{"compound": "ZnO", "system": "Cu_{Zn}–Mg_{Zn}, charge 0, spin 1/2, about C1 symmetry, nucleus: Zn with 4 O at 1.96 to 1.99 Å, 3.17 Å from the atom with the most spin", "method": "r2SCAN on HSE06 geometries", "⁶⁷Zn electric quadrupole coupling e²qQ/h [MHz]": 5.17, "N↑ − N↓ in the atom's Voronoi cell [electrons]": 0.002}